Simulation summary

With r2SCAN+rVV10, we obtain for a rock salt silver(I) chloride(001) slab (21.8 Å film) (remark: doubtful: it includes the strain energy of another functional's geometry) a surface energy of 0.38 J m⁻².
With B3LYP, we obtain for Mg substituting for Sc (4-fold site) in Sc2GaAlO6 (Cm) (25% Mg) a calculated width of the largest electronic gap close to E_F of 3.059 eV, a calculated E_gap (HOMO-LUMO) of 1.867 eV, a total spin moment m_s of the cell of 1 μ_B and a largest on-site spin moment of 0.666 μ_B.
Calculations on A15 Nb3Sn (Pm-3n) with DFT-LDA (remark: doubtful) yield a DOS within ~0.4 eV of E_F of 1.098 states/eV per atom.
Calculations on a Cd3ZnSe4(11-20) slab (#156) (4.2 Å film) with DFT-LDA (remark: doubtful: it includes the strain energy of another functional's geometry) yield a surface energy of 0.35 J m⁻².
Calculations on Al4PAs2Sb (#111) with HSE06+D3(BJ)-ATM yield a calculated E_g of 1.24 eV.
With PET-OMat-S (machine-learned potential), we obtain for neutral V_Ge (site 4 of 5) in SnSi4Ge5 (#160) (30-atom cell, from the pure elements) a formation energy E_f of 2.52 eV.
With HSE06@PBE, we obtain for a nanosheet of Bi2SSeTe (#160) (1 layer) (remark: doubtful) an E_vac − E_VBM of 6.30 eV.
With PW91, we obtain for D019 MoRh3 (#194) a DOS within ~0.4 eV of E_F of 0.840 states/eV per atom.
With GGA-PBEsol, we obtain for the (110) surface of SrMgSe2 (P4/mmm) (11.8 Å film) a surface energy of 0.24 J m⁻².
With GGA-PBE, we obtain for a PtTe(11-20) slab (#166) (7.9 Å film) an avg. NN distance r_NN of 2.606 Å, a slab thickness d between the centres of the outermost atoms of 6.254 Å and a smallest interatomic separation of 2.593 Å.
With GGA-PBEsol, we obtain for a CaCdF4(100) slab (#12) (6.2 Å film) an avg. NN distance r_NN of 2.316 Å, a slab thickness d between the centres of the outermost atoms of 4.697 Å and a smallest interatomic separation of 2.306 Å.
Calculations on Mg2CdZn3O6 (R3) with GGA-PBE yield a V/N of 13.0 Å3/atom.